harmonic transition-state theory on optB88-vdW//rev-vdW-DF2 predicts that the reaction Ru(CH2CHCHCH2)(PhEt)* → Ru(CH2CHCHCH)(PhEt)* + H* on Ru(0001) (PhEt: ethylbenzene) (remark: the same calculation in rev-vdW-DF2 missed its lab check on barriers) has a log₁₀(k_−1/s⁻¹), reverse step, per site with θ = 1 for each reacting adsorbate, T = 300 °C of 2.4.

r²SCAN+rVV10//rev-vdW-DF2 predicts that the reaction AlH(Me-amd)* → AlH* + Me-amd* on Al/Cu-terminated η2-CuAl(001) (axes b < c < a) (Me-amd: N,N'-dimethylacetamidinate) (remark: the same calculation in rev-vdW-DF2 missed its lab check) has a forward activation barrier from the adsorbed reactant of 0.93 eV.

r²SCAN+rVV10 gives an O atom (in C5O5W; bonded to C, and to Hf of the surface; one of 2 alike) of the adsorbed product of the step W(CO)6 → W(CO)5* + CO on hydroxylated monoclinic HfO2(-111), with 2.3 terminal OH and 2.3 bridging OH per nm² (coverage 0.76 per nm²) (remark: the product may have lower forms) an interatomic distance between bonded O and C atoms of 1.17 Å, a r(O_ads–Hf_surf) of 2.57 Å and a z coordinate relative to the highest non-hydrogen atom of the slab without adsorbate of 0.7 Å.

rev-vdW-DF2 predicts that the reaction WBr5* → WBr4* + Br* on Si-terminated tetragonal WSi2(112) precovered with 5.6 I per nm² (1.24 nm² cell) (remark: the layer has a lower arrangement that the search missed; the surface itself rearranges; the layer rearranges into a higher form than its reference, and a lower one may exist; may include a further rebuilding of the surface) has a transition-state W–Br bond length for the bond being broken of 3.71 Å, an imaginary frequency of the transition state (magnitude, rigid slab) of 14 1/cm, a net Bader charge of the adsorbate at the transition state of -0.60 e and a ZPE(TS) − ZPE(reactant state) of -0.01 eV.